[DD-RSH-CAM] ordered Hf0.5Zr0.5O2 in P2_1, rhenium dopant on a hafnium site, ordered alloy: distance from the Re atom to its nearest neighbour, O (charge 0) = 1.98 Å, displacement of the Re atom from the lattice site (charge 0) = 0.27 Å, distance from the Re atom to its nearest neighbour, O (charge -1) = 2.01 Å, displacement of the Re atom from the lattice site (charge -1) = 0.41 Å, distance from the Re atom to its nearest neighbour, O (charge -3) = 2.07 Å, displacement of the Re atom from the lattice site (charge -3) = 0.71 Å